Calculated properties

Rb4Pu3HfS8 in R-3m; r²SCAN+rVV10; μ_0M_s 0.43 T; DOS spin polarization at EF 100 %